Simulation summary

r²SCAN gives a neutral O vacancy defect (4-fold site) in monoclinic Na2SiO3 (Cm) (36-atom host supercell) a calculated largest E_g near the Fermi energy of 4.063 eV and a calculated E_LUMO − E_HOMO of 4.063 eV.

PBEsol predicts that the (11-20) surface of rhombohedral Bi (R-3m) (9.2 Å film) (remark: doubtful) has a mean density of states in a window of roughly ±0.2 eV centred on E_F of 0.238 states/eV per atom.

PBEsol gives a (100) film of CdAl2 (about 7 Å thick ({110} on the underlying cubic axes)) a mean density of states in a window of roughly ±0.2 eV centred on E_F of 0.410 states/eV per atom.

r2SCAN+rVV10 predicts that a neutral O interstitial defect in hexagonal MgB2 (24-atom host supercell) has a mean density of states in a window of roughly ±0.4 eV centred on E_F of 0.170 states/eV per atom.